First-principles data

crystal  space group  case  method  result
BiSb2Se5  Pbam  no spin  r2SCAN+rVV10  density 6.12 g/cm³; cohesive energy 3.00 eV/atom
rock-salt lanthanum monoxide  -  spin-restricted  DFT (r2SCAN)  density 7.54 g/cm³; cohesive energy 6.44 eV/atom; states at Fermi level 0.52 per eV per atom
scandium thiophosphate  C2/m, no. 12  -  r2SCAN+rVV10  density 2.50 g/cm³; energy above competing phases 14 meV/atom; cohesive energy 4.42 eV/atom
Tl2SnS2  P-3m1  -  DFT (PBEsol)  density 7.32 g/cm³; energy above competing phases 17 meV/atom; states at Fermi level 0.06 per eV per atom
MoMnC  P2₁/c, no. 14  -  DFT (PBEsol)  density 8.30 g/cm³; energy above competing phases 92 meV/atom; states at Fermi level 0.68 per eV per atom
Ge₃MoN₃  C2/c, no. 15  -  DFT (r2SCAN)  density 6.25 g/cm³; energy above competing phases 76 meV/atom; cohesive energy 4.70 eV/atom; states at Fermi level 0.10 per eV per atom
Ca₃WInAs₅  P1, no. 1  -  DFT (r2SCAN)  density 5.25 g/cm³; energy above competing phases 119 meV/atom; cohesive energy 3.86 eV/atom; states at Fermi level 0.13 per eV per atom
Cr₃Mo₂O₁₂  Cm, no. 8  -  r2SCAN+U  density 4.85 g/cm³; energy above competing phases 154 meV/atom